Computed values

HSE06 hybrid DFT gives oxygen interstitial near the heterointerface of an amorphous HfO2 film on amorphous Al2O3 (in a-Al2O3, 0.3 Å from interface 2, bonded to 2 Al + 1 Hf for q = 0 and 2 Al + 1 Hf for q = -2) (remark: one site in one model; a metastable level; this method missed its lab check; includes rebonding) a vertical level above valence band of amorphous HfO2 (charge -1 to 0) of -0.11 eV, a relaxation energy after the vertical transition (charge -1 to 0) of 2.65 eV and a mass-weighted displacement ΔQ between the charge states (0/-1) of 4.1 amu^½ Å. HSEsol predicts that F on O's site next to Li on Be's site in wurtzite BeO (P63mc) (in its lowest form at each charge) (remark: not checked against measurements) has a relaxation volume (charge 0) of 4.9 Å³, a slope of the formation energy with tensile biaxial strain in the (001) plane (charge 0) of -125 meV/%, a slope of the formation energy with tensile strain under uniaxial stress along [100] (charge 0, minimum over orientations) of -52 meV/% and a slope of the formation energy with tensile strain under uniaxial stress along [100] (charge 0, maximum over orientations) of -44 meV/%. r2SCAN ΔSCF on r2SCAN+rVV10 geometries gives a surface O atom (bonded to 2 Zr, and to Si of the adsorbate; accepting an H bond from O; 0.1 Å below the adsorbate-free surface's top heavy atom) beside reacted SiMe3Cl (split into C3H9Si (on O) and Cl (on Zr)) on hydroxylated m-ZrO2(001) at a bridging OH coverage of 7.5 nm⁻² (coverage 0.93 × 10¹⁴ cm⁻²) (remark: its lab check passed, but had no case like this; other products may be lower) a core-level O 1s binding energy (from the vacuum level of the adsorbate-free surface, calibrated to one measured line) of 535.96 eV, a core-level O 1s binding-energy shift (relative to the substrate's own line) of 0.94 eV, an initial-state part of the O 1s shift (relative to the substrate's own line) of 0.39 eV and a final-state (screening) part of the O 1s shift (relative to the substrate's own line) of 0.55 eV. r2SCAN+rVV10 gives a free-standing rutile (P42/mnm) TiO2(110) slab with 6 cation layers (2×1, bare, 1 Hf for Ti per cell (38 Å²), dopants in the topmost cation layer) (remark: this method missed its lab check) a segregation energy from the film's middle (negative if favorable) of 0.112 eV per Hf. r2SCAN+rVV10 gives antipolar orthorhombic (Pbca) ZrO2 with Al on 6.25% of the cation sites and Ta on 6.25% of the cation sites (clamped to the polar phase's (001) plane at +2% biaxial strain, in its own lowest orientation, one quasi-random Zr28Al2Ta2O64 cell) a volume per cation site of 33.80 Å³ and a mean in-plane stress (positive if tensile) of 7.5 GPa. PBEsol on r2SCAN geometries predicts that a single Ni impurity in carbon-doped silicon oxide (SiCOH) with 25% CH2 bridging (q = -1, midgap Fermi level, mean over the most stable site in each supercell) (remark: not checked against measurements; the glass is a bond-switching model) has a solution energy (against bulk Ni) of 4.58 eV and a solution energy (against a free Ni atom) of -0.88 eV. r2SCAN+rVV10 gives the H interstitial near the amorphous SiO2/monolayer MoS2 interface (7.7 Å inside a-SiO2 from interface 2, coordinated by 1 O (q = +1) or 1 Si (q = -1)) (remark: one site in one model; one charge is only metastable; the same calculation in HSE06 missed its lab check) a transition level above valence band of monolayer MoS2 (+1/0) of 2.36 eV. r2SCAN molecular dynamics gives one impact of a neutral 25 eV Ar atom on initially bare monoclinic HfO2(-111), after adding 10.7 HCl per nm² (projectile launched perpendicular to the surface, aimed to miss chlorine 1.4 Å deep by 1.65 Å and hydrogen 4.0 Å deep by 0.67 Å, 0 K substrate, depths taken from the highest host atom, negative above it) (remark: the total energy wasn't well conserved; one trajectory, not a mean) a gain in potential energy (at 36.9 fs) of 0.43 eV, a gain in potential energy (at 42.9 fs) of 1.18 eV, a gain in potential energy (at 79.1 fs) of 9.95 eV, a gain in potential energy (at 183.7 fs) of 13.95 eV, a gain in potential energy (at 365.9 fs) of 10.22 eV and a gain in potential energy (at 504 fs) of 8.33 eV. one-shot HSE06 on r2SCAN+rVV10 orbitals and geometries gives a free-standing (100) film of 6 cation layers cut from polar orthorhombic (Pca21) ZrO2 (polar axis c, 1×2 cell, bare, doped with 1 Hf for Zr per 51 Å² cell, dopants in the outermost cation layer) (remark: the same calculation in r2SCAN+rVV10 missed its lab check; the doped film is only metastable; the doped film is only metastable with the dopants in the middle) a segregation energy from the film's middle (negative if favorable) of 0.061 eV per Hf. transition-state theory on ωB97M-V//r2SCAN+rVV10 gives the reaction O-H* + Mn(MeCp)(CO)3 → O-Mn(CO)3* + MeCpH (first ligand exchange) on OH-terminated α-cristobalite SiO2(101), 4.9 single SiOH/nm² (A = 1.63 nm² per surface cell) (remark: r2SCAN+rVV10 missed its lab check on barriers; a higher saddle may lie on the way; the products lie above the transition state) a log10 of the rate constant of crossing the barrier in s⁻¹ (from the adsorbed state, 100 °C) of -17.0, a log10 of the rate constant of crossing the barrier in s⁻¹ (from the adsorbed state, 200 °C) of -10.6, a log10 of the rate constant of crossing the barrier in s⁻¹ (from the adsorbed state, 300 °C) of -6.4 and a log10 of the rate constant of crossing the barrier in s⁻¹ (from the adsorbed state, 400 °C) of -3.4. TASK predicts that V_O + F near the Si4O5N2/Si(001) interface (depth in a-Si4O5N2 = 0.6 Å, relative to interface 1) (remark: one site in one model; the same calculation in HSE06 missed its lab check) has a transition level above valence band of Si (+1/0) of 0.15 eV and a transition level above valence band of Si (0/-1) of 0.33 eV. ωB97M-V//ωB97X-D3(BJ) gives YCl3 + CH3OH → Y(CH3O)Cl2 + HCl (gas-phase protonolysis) (remark: this method missed its lab check on transition metals' reaction enthalpies) a reaction enthalpy at 298 K of 28.7 kJ/mol, a Gibbs energy of reaction at 100 °C and 1 bar of 29.2 kJ/mol, a Gibbs energy of reaction at 200 °C and 1 bar of 29.7 kJ/mol, a Gibbs energy of reaction at 300 °C and 1 bar of 30.1 kJ/mol and a Gibbs energy of reaction at 400 °C and 1 bar of 30.4 kJ/mol.